Computed values

Formula, Symmetry, System, Functional, Remark, Result
"amorphous mixed oxide of indium, gallium and zinc in the atomic proportions 10:1:1", -, "O atom (bonded to 3 In; 2.93 Å from the defect) at an O vacancy with one H 2.1 Å away (charge -1; as H on metal; the missing O was bonded to 3 In and 1 Zn; the metals nearest to the vacant site are In at 1.6 Å, In at 1.8 Å, Zn at 2.4 Å, In at 2.8 Å and In at 3.5 Å)", HSE06 on r2SCAN geometries, "such values missed their lab check; a learned potential made the glass; it may ionize in a larger cell; metals trap two of the electrons, and in HSE06 such forms are almost never as stable as charge +1; the sign means little, as η is near 1", nuclear quadrupole coupling constant C_Q of ¹⁷O 3.35 MHz
fluorine-terminated m-HfO2(001) with a bridging F density of 7.6 nm⁻², -, "C atom (bonded to 3 H and N; one of 2 alike) of intact adsorbed HNMe2, adsorbed at a surface density of 0.95 × 10¹⁴ per cm²", r2SCAN on r2SCAN+rVV10 geometries, "one of several forms of this termination; the surface is metastable, as it has a lower form", "C Bader charge (ground state) 0.36 e; net Bader charge of the core-ionized carbon atom, core-hole charge included -0.78 e; core-hole-induced increase in the adsorbate's Bader electron count (overestimates CT) 0.12; spread of the C 1s initial-state shifts across like atoms (highest minus lowest) 0.09 eV"
amorphous In-Ga-O with In:Ga = 1:1, -, "O atom (bonded to 3 Ga; to 1 In and 3 Ga without the defect; 1.94 Å from the defect) at an O vacancy (charge 0; the missing O was bonded to 3 Ga; nearest metals Ga at 1.4 Å, Ga at 1.9 Å, Ga at 2.3 Å, In at 3.4 Å and Ga at 3.7 Å)", HSE06 on r2SCAN geometries, such values missed their lab check; a learned potential made the glass, nuclear quadrupole coupling constant C_Q of ¹⁷O 5.31 MHz
α-quartz SiO2(0001) with a geminal silanol density of 9.7 × 10^14 OH/cm², -, "etch step (*O)2SiF(OH) + HF(g) + NH3(g) → (*O)SiF2(OH) + *OH + NH3(g) (HF breaking the Si-O back bond, with NH3 as the proton's relay), cell area 1.44 nm²", ωB97M-V//r2SCAN+rVV10, r2SCAN+rVV10 missed its lab check on barriers, "ETS − EIS 1.15 eV; energy of the transition state relative to the isolated reactants -0.04 eV; backward barrier from an intermediate 0.64 eV; overall activation energy with desorption included, taken as the largest climb from any state to a later one 1.15 eV"
gallium(III) antimonide (GaSb), F-43m, "(110)[001] shear loading, all other σij = 0", DFT-r2SCAN, not checked against measurements, engineering shear strain at peak shear stress 29.5 %
bare Ru(0001), -, "band of the symmetric Ru-C stretch of CH bonded to two C and Ru (2 modes per cell) at the reacting site after the step RuCp2 → Ru(C5H5)* + C5H5*, 1.0 nm² cell", r2SCAN+rVV10, not checked against measurements; the product may have lower forms, IR intensity per cell with the field normal to the surface 0.0 km/mol
"aluminum-substituted ZrO2 in the ferroelectric o-phase (Pca21) with a cation doping level of 12.5%, a compensating vacancy concentration of 3.12% of O sites and sequential dopant filling of adjacent (001) cation layers", -, "mechanically free, Zr28Al4O62 cell, monodomain, long axis as 1, polarization as 3, sign of P taken from the fluorite reference", r2SCAN+rVV10, not checked against measurements; the polar phase is strongly distorted, stiffness coefficient C11 283 GPa; stiffness coefficient C22 370 GPa; stiffness coefficient C33 375 GPa; stiffness coefficient C23 127 GPa; stiffness coefficient C13 85 GPa; stiffness coefficient C12 118 GPa
reduced-density amorphous InGaZnO4 (ρ = 5.24 g cm⁻³), -, "O atom (neighbours Zn at 1.86 Å (which has 3 O), Zn at 1.89 Å (4 O), In at 2.05 Å (5 O)), sample 8, generated by quenching, no defect introduced, smeared by 1 eV, energy axis anchored to the peak position measured for ZnO", r2SCAN with half a core hole, such values missed their lab check; a learned potential made the glass, "E_onset (O K-edge, σ = 0.25 Mb) 531.67 eV; center of mass of the O K-edge XAS spectrum between 528 and 548 eV 538.69 eV; location of the 1st of 2 maxima in the O K-edge absorption cross-section 537.6 eV; O K-edge absorption peak energy (2nd of 2 peaks) 545.2 eV"
hafnium(IV) carbide (HfC), Fm-3m, "vacancy-mediated migration of manganese, on the Hf sublattice, in a pair with one Hf vacancy", PBEsol on r2SCAN geometries, not checked against measurements; a lower path may be missing; activation energies built on it missed their lab check, "3D migration barrier 4.81 eV; highest saddle-point energy for solute jumps, relative to the most stable solute–vacancy pair 4.45 eV"
amorphous In-Ga-O with In:Ga = 1:5, -, "O atom (bonded to 1 In and 2 Ga at 1.80 to 2.18 Å), defect-free, melt-quenched sample 3", LAK on r2SCAN geometries, such values missed their lab check; a learned potential made the glass, nuclear quadrupole coupling constant C_Q of ¹⁷O 4.10 MHz
molybdenum (Mo), Im-3m, "vacancy-mediated migration of antimony, on the Mo sublattice, in a pair with one Mo vacancy", optB86b-vdW on r2SCAN geometries, the same calculation in r2SCAN missed its lab check on differences between solutes, Q with thermal equilibrium vacancies 3.95 eV; activation energy of diffusion at a fixed vacancy concentration 1.05 eV
gallium monoarsenide (GaAs), -, "carbon interstitial defect (C_i), N↑ − N↓ equivalent to 1 μB at q = +1 and 2 μB at q = 0, higher-lying local minimum at q = +1", DFT-r2SCAN, the spin is unsure, "ΔQ in the one-dimensional configuration coordinate diagram (+1/0) 1.46 amu^½ Å; max. atomic displacement, +1/0 0.05 Å"
"amorphous mixed oxide of indium, gallium and zinc in the atomic proportions 2:3:1", -, "O atom (bonded to 2 In, 1 Ga and 1 Zn; 3.82 Å from the defect) at interstitial H (charge +1; as a hydroxyl; nearest metals Ga at 2.4 Å, Ga at 2.6 Å, In at 2.7 Å, Ga at 2.8 Å and Ga at 3.0 Å)", LAK on r2SCAN geometries, "such values missed their lab check; a learned potential made the glass; the sign means little, as η is near 1", nuclear quadrupole coupling constant C_Q of ¹⁷O -2.38 MHz
isolated Nb adatom on Rh(110), -, -, DFT-PBEsol, "the adatom is metastable, as it's lower once it enters or rearranges the surface", adatom–Rh bond length (shortest) at the most stable site 2.45 Å; height above the topmost atom of the clean surface at the most stable adsorption site 1.18 Å; atoms-in-molecules (AIM) charge at the lowest-energy site 1.05 e; magnitude of the adatom's Hirshfeld magnetic moment (spin only) at the lowest-energy site 0.00 Bohr magnetons
Ge4SeS3, P-1, "substitutional tantalum impurity at the germanium site (Ta_Ge), chemically ordered alloy, 2i site, 3 S neighbors, mean bond length 2.44 Å", r2SCAN+rVV10 with HSE06 band edges, "spin-orbit coupling matters here, and is left out; less sure for a partly filled d or f shell", (2+/+) defect level above the top of the valence band 0.39 eV; (2+/+) defect level below the bottom of the conduction band 1.23 eV; (+/0) defect level above the top of the valence band 0.70 eV; (+/0) defect level below the bottom of the conduction band 0.92 eV; (0/-) defect level above the top of the valence band 1.03 eV; (0/-) defect level below the bottom of the conduction band 0.58 eV
beta-gallium sesquioxide, C2/m, "substitutional chlorine impurity at the oxygen site complexed with a substitutional magnesium impurity at the gallium site (Cl_O–Mg_Ga), charge 0, Ga position with CN 6 and d(Ga–O) = 1.94–2.07 Å, plus O position with CN 3 and d(O–Ga) = 1.84–1.94 Å", DFT-r2SCAN, such values missed their lab check, "initial-state O 1s core-level shift ΔEB with respect to the perfect crystal for the atom at 2.2 Å from the defect centre -0.44 eV; initial-state O 1s core-level shift ΔEB with respect to the perfect crystal for the atom at 2.3 Å from the defect centre -0.14 eV; O 1s binding energy shift from the defect-free crystal in the initial-state approximation, for one atom 2.4 Å from the defect centre (lower value of 2 site types at this distance) -0.68 eV; initial-state chemical shift of the oxygen 1s binding energy, referenced to the perfect lattice, for the atom with the higher value of 2 distinct kinds lying 2.4 Å from the centre of the defect -0.59 eV; initial-state O 1s core-level shift ΔEB with respect to the perfect crystal for the atom at 3.1 Å from the defect centre 0.26 eV; initial-state ΔBE(O 1s) w.r.t. perfect crystal (one atom at r = 3.2 Å from defect center, 3rd highest value of 3 site types at this r) -0.46 eV"